DFT results

Task: estimate the r2SCAN result for a (210)-oriented B2 FeCo surface (space group #221).
Answer: surface energy per unit area 2.94 J m⁻²

Q: What does GW (G0W0 from r²SCAN) give for PdGeS3 (space group #55) (start: r²SCAN)?
A: The theoretical energy band gap is 2.46 eV.

Q: What does r2SCAN give for AlB8 (space group R-3m)?
A: The D_calc is 2.88 g/cm^3, the E_compound − E_competing phases is 298 meV atom⁻¹, the E_coh is 5.64 eV atom⁻¹ and the total DOS at the Fermi energy is 0.08 per eV per atom.

Task: estimate the r²SCAN+U result for Fe3Si4O12 (space group #2).
Answer: D_calc 3.38 g/cm^3 and E_compound − E_competing phases 33 meV atom⁻¹

Task: estimate the r2SCAN result for ScGeO2(BO3) (space group #14).
Answer: D_calc 4.46 g/cm^3, E_compound − E_competing phases 25 meV atom⁻¹ and E_coh 6.24 eV atom⁻¹

Q: What does r2SCAN give for Sr3Lu2Fe2Nb2As2N6S (space group #107)?
A: The maximum atomic magnetic moment μ_max is 2.85 μB, the magnetization is 0.00 T, the magnitude of the spin polarisation of the Fermi-level density of states is 0.00 % and the lowest energy among non-FM spin configurations, referenced to FM is -320 meV per magnetic atom.

Task: estimate the r2SCAN result for CaMn3GaGe (space group #187).
Answer: D_calc 5.32 g/cm^3, E_compound − E_competing phases 137 meV atom⁻¹, E_coh 3.35 eV atom⁻¹ and total DOS at the Fermi energy 0.49 per eV per atom

Task: estimate the r²SCAN+rVV10 result for MnRh3Sb4 (space group Pm).
Answer: maximum atomic magnetic moment μ_max 3.88 μB, magnetization 0.00 T, magnitude of the spin polarisation of the Fermi-level density of states 0.00 % and lowest energy among non-FM spin configurations, referenced to FM -11 meV per magnetic atom